Calculated properties

Within PW6B95-D3(BJ) on a saddle from the learned potential OrbMol-v2, the gas-phase protolysis Ru(CH3)Cp(CO)2 + HCOOH → Ru(HCOO)Cp(CO)2 + CH4 (remark: not checked against measurements; DFT didn't confirm this saddle) is found to have a relative electronic energy of the singlet TS for step 2 of 2 (separated reactants taken as zero) of 94.0 kJ/mol.

Within PBE0-D3(BJ) on a saddle from the learned potential OrbMol-v2, the gas-phase reaction MoO2Br2 + Si(NH2)3 → MoOBr2 + Si(O)(NH2)3 (second reactant: a molecular model of a K centre, which is a threefold Si with an unpaired electron; surface modeled: silicon nitride) (remark: not checked against measurements; DFT didn't confirm this saddle) is found to have a transition-state electronic energy relative to the separated reactants (doublet path, step 2 of 2) of 73.4 kJ/mol.

Within ωB97M-V on a saddle from the learned potential OrbMol-v2, the insertion RuCl₄(g) + SiF₂(g) → Ru(SiClF₂)Cl₃(g) (remark: not checked against measurements; DFT didn't confirm this saddle; a ground state's spin is unsure) is found to have a saddle-point electronic energy on the singlet PES relative to the reactant asymptote of -9.7 kJ/mol.

Within r2SCAN-D4 on a saddle from the learned potential OrbMol-v2, the gas-phase oxidative addition W(CO)5 + PH3 → WH(PH2)(CO)5 (remark: not checked against measurements; DFT didn't confirm this saddle) is found to have a relative electronic energy of the singlet TS for step 2 of 2 (separated reactants taken as zero) of -16.7 kJ/mol.